Calculated properties

Y₂Ru₂In (space group Immm); DFT-r2SCAN; mean ε2 over 800–2500 nm (interband only, no Drude term): 31
Cs3Ag3Sb2 (space group R-3m); r2SCAN+rVV10; hole effective mass mh* in the (001) plane: 0.95 mₑ; c-axis hole mass mh,c: 0.80 mₑ
SrPd₂Al₈ (space group C2/m); DFT-r2SCAN; formation energy from the elements: -0.49 eV atom⁻¹
C₁₄H₁₂S₆ (space group C2/c); r2SCAN+rVV10; bulk modulus B: 13 GPa
CoPtTe₄ (space group C2/m); r2SCAN+rVV10; NN Co–Te separation: 2.54 Å; NN Pt–Te separation: 2.67 Å
Y₂Fe₂Al (space group P4/mbm); DFT-r2SCAN; Y magnetic moment: -0.22 Bohr magnetons; Fe magnetic moment: 2.50 Bohr magnetons; Al magnetic moment: -0.07 Bohr magnetons
Ca₂Pd₃Ga₄Ge (space group P-4m2); DFT-r2SCAN; Re(ε) at 633 nm: -9.3; ε2 at 633 nm: 14
Mo(PO₄)F (space group C2/m); r2SCAN+U; effective mass of holes in the b direction: 1.3 mₑ; hole effective mass at 4° from the normal to the ab plane: 18 mₑ